Hf2Mo3Si4 in P21/c, (100) surface, 12.5 Å film by HSE (remark: doubtful: it includes the strain energy of another functional's geometry) => surface energy γ 2.06 J/m²
AuPb3 (100) surface in I-42m, tetragonal, film 9.0 angstroms in thickness by GGA-PBEsol => surface energy γ 0.58 J/m²
PtAuAg2 (010) surface in C2/m, monoclinic, film 8.5 angstroms in thickness by EAM (force field) => surface energy γ 1.41 J/m²
W2Co3Ni3 (10-10) surface in R32, rhombohedral, film 9.7 angstroms in thickness by HSE (remark: doubtful: it includes the strain energy of another functional's geometry) => surface energy γ 2.97 J/m²
ordered Mg0.5Cd0.5Te (11-20) surface in R3m, rhombohedral, film 6.9 angstroms in thickness by mBEEF (remark: doubtful: it includes the strain energy of another functional's geometry) => surface energy γ 0.32 J/m²
CsF2 (001) surface in I4/mmm, tetragonal, film 14.2 angstroms in thickness by r²SCAN+SOC => surface energy γ 0.10 J/m²
NiCu3 (100) surface in I4/mmm, tetragonal, film 5.3 angstroms in thickness by r²SCAN => surface energy γ 2.03 J/m²
TlHfS2Cl in P21/m, (010) surface, 12.8 Å film by HSE => surface energy γ 0.35 J/m²
V3Rh2Pt (110) surface in P4/mmm, tetragonal, film 5.7 angstroms in thickness by HSEsol (remark: doubtful: it includes the strain energy of another functional's geometry) => surface energy γ 3.03 J/m²
ordered W0.25Mo0.75 (110) surface in Fm-3m, cubic, film 8.9 angstroms in thickness by r²SCAN+SOC (remark: doubtful: it includes the strain energy of another functional's geometry) => surface energy γ 3.19 J/m²
In4GaAsSb4 in R3m, (11-20) surface, 6.7 Å film by PET-OMAD-S (machine-learned potential) => surface energy γ 0.45 J/m²
Fe4CoAl (110) surface in P4/mmm, tetragonal, film 7.9 angstroms in thickness by EAM (force field) => surface energy γ 1.57 J/m²
Sr2Ag (110) surface in C2/m, monoclinic, film 12.0 angstroms in thickness by HSE (remark: doubtful: it includes the strain energy of another functional's geometry) => surface energy γ 0.52 J/m²
La2AsSe in I41/amd, (001) surface, 12.1 Å film by MS1 (remark: doubtful: it includes the strain energy of another functional's geometry) => surface energy γ 0.55 J/m²
ScZr4Co5 (101) surface in P4/mmm, tetragonal, film 9.2 angstroms in thickness by GGA-PBEsol => surface energy γ 2.28 J/m²
HfCuGe2 (100) surface in P4/nmm, tetragonal, film 5.6 angstroms in thickness by vdW-DF3-opt1 (remark: doubtful: it includes the strain energy of another functional's geometry) => surface energy γ 1.95 J/m²
InNiBi (110) surface in F-43m, cubic, film 9.0 angstroms in thickness by optPBE-vdW (remark: doubtful: it includes the strain energy of another functional's geometry) => surface energy γ 0.53 J/m²
Cd5ZnO6 (010) surface in C2/m, monoclinic, film 4.9 angstroms in thickness by SevenNet-0 (machine-learned potential) => surface energy γ 1.09 J/m²
Cu2Al (001) surface in I41/amd, tetragonal, film 16.7 angstroms in thickness by r²SCAN => surface energy γ 1.61 J/m²
Ni3Cu in Imm2, (100) surface, 4.9 Å film by r²SCAN => surface energy γ 2.32 J/m²
TiIr2RhAl4 (11-20) surface in R-3m, rhombohedral, film 8.5 angstroms in thickness by HISS (remark: not the ground state; doubtful: it includes the strain energy of another functional's geometry) => surface energy γ 1.92 J/m²
Ca2NF (001) surface in Fd-3m, cubic, film 12.3 angstroms in thickness by r²SCAN+D3(BJ) => surface energy γ 0.88 J/m²
Bi2Pd (110) surface in Fm-3m, cubic, film 7.2 angstroms in thickness by GGA-PBEsol => surface energy γ 0.62 J/m²
CuInGa3 (010) surface in P21/m, monoclinic, film 7.8 angstroms in thickness by DFT-LDA (remark: doubtful: it includes the strain energy of another functional's geometry) => surface energy γ 0.94 J/m²